{"formula": "bare Mo(110) surface", "case": "surface Mo atom (bonded to 10 Mo, and to 3 C of the adsorbate; 0.1 Å above the adsorbate-free surface's top heavy atom) beside the adsorbed product of the step RuCp2 → Ru(C5H5)* + C5H5*, adsorbed at an areal density of 0.89/nm²", "xc": "r²SCAN ΔSCF on r²SCAN+rVV10 geometries", "remark": "its lab check passed, but had no case like this; the product may have lower forms", "core-level Mo 3d5/2 binding energy (from the Fermi level, calibrated to one measured line) [eV]": 227.78, "core-level Mo 3d5/2 binding-energy shift (relative to the substrate's own line) [eV]": -0.12, "initial-state part of the Mo 3d5/2 shift (relative to the substrate's own line) [eV]": -0.03, "final-state (screening) part of the Mo 3d5/2 shift (relative to the substrate's own line) [eV]": -0.09}
{"formula": "monoclinic HfO2(010) between Mo(110) electrodes", "case": "mean line of the regular Mo atoms inside the electrode in a stack", "xc": "LAK ΔSCF on r²SCAN geometries", "remark": "one small model of the interface", "core-level Mo 3d5/2 binding energy (from the Fermi level, calibrated to one measured line) [eV]": 228.18}